First-principles data

r²SCAN run on Li2TiSiO5 in P1 finished: volumetric mass density = 3.13 g cm⁻³, cohesion energy = 5.86 eV/atom
r2SCAN+U+rVV10 run on MnRuCl6 in R3 finished: volumetric mass density = 3.28 g cm⁻³, energy relative to the most stable decomposition products = 3 meV/atom
r2SCAN+rVV10 run on NaFeVO4 in No. 82 finished: volumetric mass density = 3.38 g cm⁻³, cohesion energy = 5.33 eV/atom
r²SCAN run on Fe4Ni3H3 in R3 finished: volumetric mass density = 7.85 g cm⁻³, energy relative to the most stable decomposition products = 93 meV/atom, cohesion energy = 3.94 eV/atom, Fermi-level density of states = 0.73 per eV per atom
r2SCAN+rVV10 run on K2Ag2GeSe4 in Fddd finished: volumetric mass density = 4.63 g cm⁻³, energy relative to the most stable decomposition products = -11 meV/atom, cohesion energy = 3.29 eV/atom [experiment: K2Ag2GeSe4 (orthorhombic): density = 4.56 g/cm³ (X-ray density)]
r²SCAN run on Ti3Cu4Si4 in No. 71 finished: volumetric mass density = 5.69 g cm⁻³, energy relative to the most stable decomposition products = 21 meV/atom, cohesion energy = 4.85 eV/atom, Fermi-level density of states = 0.42 per eV per atom
r²SCAN run on Nb2WAu2 in No. 129 finished: volumetric mass density = 14.66 g cm⁻³, energy relative to the most stable decomposition products = 91 meV/atom, cohesion energy = 5.59 eV/atom, Fermi-level density of states = 0.48 per eV per atom
r²SCAN run on MoB in Pnma finished: volumetric mass density = 8.54 g cm⁻³, energy relative to the most stable decomposition products = 40 meV/atom, Fermi-level density of states = 0.52 per eV per atom [experiment: MoB (α, I41/amd): density = 8.8 g/cm³]
r²SCAN run on Th3Ni2RhAl3 in No. 189, spin polarisation off finished: volumetric mass density = 9.32 g cm⁻³, cohesion energy = 5.52 eV/atom, Fermi-level density of states = 0.77 per eV per atom
r²SCAN run on ThNi5H6 in No. 156 finished: volumetric mass density = 8.83 g cm⁻³, energy relative to the most stable decomposition products = 55 meV/atom, cohesion energy = 3.85 eV/atom, Fermi-level density of states = 0.26 per eV per atom
PBE run on Zr5GeSb3 in No. 193 finished: volumetric mass density = 7.74 g cm⁻³, energy relative to the most stable decomposition products = -62 meV/atom, cohesion energy = 5.56 eV/atom, Fermi-level density of states = 0.52 per eV per atom
r²SCAN run on TiMnSb in No. 129 finished: volumetric mass density = 6.73 g cm⁻³, energy relative to the most stable decomposition products = -26 meV/atom, cohesion energy = 3.89 eV/atom, Fermi-level density of states = 0.43 per eV per atom
r²SCAN run on RbLiMg2F6 in No. 162 finished: volumetric mass density = 2.83 g cm⁻³, cohesion energy = 4.62 eV/atom
r²SCAN run on lithium metaborate in No. 9 finished: volumetric mass density = 2.89 g cm⁻³, cohesion energy = 5.92 eV/atom [experiment: LiBO2 (phase not stated): density = 2.18 g/cm³ (298 K, monoclinic)]
r²SCAN run on PdCuAu in P4/mmm finished: volumetric mass density = 13.90 g cm⁻³, energy relative to the most stable decomposition products = 23 meV/atom, cohesion energy = 3.92 eV/atom, Fermi-level density of states = 0.32 per eV per atom
PBE run on Ti2Al5Si in No. 123 finished: volumetric mass density = 3.46 g cm⁻³, energy relative to the most stable decomposition products = 16 meV/atom, cohesion energy = 4.44 eV/atom, Fermi-level density of states = 0.31 per eV per atom
r²SCAN run on Mg2RhPb in No. 225 finished: volumetric mass density = 7.94 g cm⁻³, cohesion energy = 3.05 eV/atom, Fermi-level density of states = 0.45 per eV per atom
r²SCAN run on Cu3Re4O12 in No. 204 finished: volumetric mass density = 9.23 g cm⁻³, cohesion energy = 5.34 eV/atom, Fermi-level density of states = 0.417 per eV per atom
r²SCAN run on NbB3 in No. 12 finished: volumetric mass density = 6.02 g cm⁻³, cohesion energy = 6.77 eV/atom, Fermi-level density of states = 0.23 per eV per atom
r²SCAN run on HfFe5 in No. 186 finished: volumetric mass density = 9.46 g cm⁻³, energy relative to the most stable decomposition products = 19 meV/atom, cohesion energy = 5.06 eV/atom, Fermi-level density of states = 0.31 per eV per atom
r²SCAN run on K2Pb2Si2O9 in No. 63 finished: volumetric mass density = 5.23 g cm⁻³, energy relative to the most stable decomposition products = 67 meV/atom, cohesion energy = 4.81 eV/atom
r2SCAN+rVV10 run on MnCuP in No. 129 finished: volumetric mass density = 6.32 g cm⁻³, energy relative to the most stable decomposition products = 10 meV/atom, cohesion energy = 4.10 eV/atom, Fermi-level density of states = 0.12 per eV per atom
r²SCAN run on Rb7CuF9 in No. 12 finished: volumetric mass density = 3.87 g cm⁻³, energy relative to the most stable decomposition products = 44 meV/atom, cohesion energy = 3.70 eV/atom
r2SCAN+D4 run on N2O6I2 in No. 5 finished: volumetric mass density = 3.02 g cm⁻³, energy relative to the most stable decomposition products = 83 meV/atom